At the HSE06 level, Ti4MnNiZnMgO12 (P1) shows a calculated smallest valence-to-conduction band separation at the same k-point of 3.41 eV. At the r²SCAN level, Al2Ni2Ca3 (Pbcm) shows an electronic DOS at the Fermi energy of 0.60 per eV per atom. At the r2SCAN+U+rVV10 level, PuFeCsCl6 (C2) shows a magnetic moment on the iron atom of -3.61 μ_B and a magnetic moment on the plutonium atom of 4.70 μ_B. At the r²SCAN level, Al3ZrSc2 (Imma) shows a mean Bader atomic volume of scandium of 12.7 Å³, a mean Bader atomic volume of zirconium of 18.1 Å³ and a mean Bader atomic volume of aluminum of 24.0 Å³. At the r2SCAN+rVV10 level, C3H6ClN3O4 (Cmc21) shows a mean atoms-in-molecules (AIM) charge on C of 0.34 e, a mean atoms-in-molecules (AIM) charge on H of 0.27 e, a mean atoms-in-molecules (AIM) charge on O of -0.45 e, a mean atoms-in-molecules (AIM) charge on N of -0.03 e and a mean atoms-in-molecules (AIM) charge on Cl of -0.76 e. At the r²SCAN level, lead metaarsenite (P21/c) shows a hole effective mass along c of 0.72 mₑ, a hole effective mass along a* of 2.3 mₑ and a hole effective mass along the b axis of 6.1 mₑ. At the r²SCAN level, Pt6NiCr2 (Fmmm) shows an elastic constant C11 of 338 GPa, an elastic constant C12 of 166 GPa, an elastic constant C13 of 197 GPa, an elastic constant C22 of 322 GPa, an elastic constant C23 of 172 GPa and an elastic constant C33 of 337 GPa. According to r²SCAN, Sn-119 Mossbauer data on SnV3Ta2 (P63/mmc) has a Sn IS vs. CaSnO3 or SnO2 of 1.45 mm/s, a Sn quadrupole splitting of 0.82 mm/s, a Vzz(Sn) of -9.93 ×10²¹ V/m² and an EFG asymmetry (Sn) of 0.00. According to r2SCAN+rVV10, UTl3Br2Cl6 (C2/m) has a conduction-band effective mass of 12.00 mₑ. At the r2SCAN+rVV10 level, SnAuPSe3 (P-1) shows a number of electrons in occupied 5d states per Au atom of 9.6, an occupied Au 5d band centre relative to the VBM of -3.94 eV, a number of electrons in occupied 5s states per Sn atom of 1.8, an occupied Sn 5s band centre relative to the VBM of -6.06 eV, a number of electrons in occupied 5p states per Sn atom of 1.9 and a number of electrons in occupied 3p states per P atom of 3.1. At the r2SCAN+rVV10 level, PtCa2Sb (P21/m) shows an electronic DOS at the Fermi energy of 0.62 per eV per atom. According to r2SCAN shifted to the HSE06 gap, ZrTlCsF6 (P312) has a refractive index at 589 nm (E ⊥ c) of 1.54 and a real part of the refractive index for E ∥ c at 589 nm of 1.51. At the r²SCAN level, Pd3NiTiZrHfAs4 (Pm) shows a shortest Ni–As distance of 2.40 angstrom, a shortest Pd–As distance of 2.47 angstrom, a shortest Ti–As distance of 2.49 angstrom, a shortest Zr–As distance of 2.72 angstrom and a shortest Hf–As distance of 2.74 angstrom. At the r²SCAN level, BaAu (Fm-3m) shows an ε2 at 0.5 eV excluding the intraband (Drude) term of 0.07, an ε2 at 0.75 eV excluding the intraband (Drude) term of 4.4, an ε2 at 1 eV excluding the intraband (Drude) term of 14, an ε2 at 1.25 eV excluding the intraband (Drude) term of 26, an ε2 at 1.5 eV excluding the intraband (Drude) term of 21 and an ε2 at 2 eV excluding the intraband (Drude) term of 5.6. According to r²SCAN, La5Pb3I (P63/mcm) has a reflectivity for light of wavelength 450 nm of 42 %, a reflectivity for light of wavelength 550 nm of 48 %, a reflectivity for light of wavelength 633 nm of 46 % and a reflectivity for light of wavelength 650 nm of 45 %. At the r²SCAN level, BaHI3O9 (P21/c) shows a number of electrons in occupied 5p states per Ba atom of 5.9, an occupied Ba 5p band centre relative to the VBM of -9.92 eV, a number of electrons in occupied 1s states per H atom of 0.3, an occupied H 1s band centre relative to the VBM of -6.60 eV, a number of electrons in occupied 5p states per I atom of 2.3 and an occupied I 5p band centre relative to the VBM of -4.86 eV. According to r²SCAN, ordered CaPd2Sn0.5Si1.5 (P-4m2) has a calcium 3d density of states at the Fermi energy per eV per calcium atom of 0.35, a palladium 4d density of states at the Fermi energy per eV per palladium atom of 0.25, a tin 5s density of states at the Fermi energy per eV per tin atom of 0.070, a tin 5p density of states at the Fermi energy per eV per tin atom of 0.33 and a silicon 3p density of states at the Fermi energy per eV per silicon atom of 0.51. At the r²SCAN level, NpRhYO6 (P-31c) shows an energy above the convex hull of 18 meV atom⁻¹, an E_coh of 6.17 eV/atom, a mass per unit volume of 7.29 g/cm^3 and a spin-orbit-corrected formation energy per atom of -2.758 eV/atom. At the r2SCAN+rVV10 level, AlKPo2 (I4/mcm) shows a number of electrons in occupied 3p states per K atom of 6.0, an occupied K 3p band centre relative to the VBM of -14.20 eV, a number of electrons in occupied 3p states per Al atom of 1.8, an occupied Al 3p band centre relative to the VBM of -4.03 eV, a number of electrons in occupied 6p states per Po atom of 4.6 and an occupied Po 6p band centre relative to the VBM of -1.69 eV. At the r2SCAN+rVV10 level, Sb-121 Mossbauer data on TiSbSe3 (Pnma) shows a Sb isomer shift δ (vs. InSb) of -5.09 mm/s, a quadrupole coupling eQV_zz at the Sb site of 9.39 mm/s, a Vzz(Sb) of -21.4 ×10²¹ V/m² and an EFG asymmetry (Sb) of 0.26. At the r²SCAN level, K3Sr2RuO6 (C2/m) shows a me* (DOS) of 13 mₑ, a CB effective density of states at room temperature of 1.2e+21 cm⁻³, an energy separation to the next conduction band of the same spin of 0.00 eV, a hole eff. mass of 8.7 mₑ, a hole DOS effective mass of 15 mₑ and a 300 K effective density of valence-band states NV of 1.5e+21 cm⁻³. According to r²SCAN, Sn-119 Mossbauer data on Sn2Ru3Sc (P-3m1) has an average isomer shift relative to CaSnO3 or SnO2 of 1.25 mm/s. At the r²SCAN level, Zn3Ca2Si (Fmmm) shows a mean atomic volume of 20.7 Å3/atom. At the r2SCAN+rVV10 level, CmI2Br (C2/m) shows a Cm–Br nearest-neighbor distance of 2.86 angstrom and a Cm–I nearest-neighbor distance of 3.08 angstrom.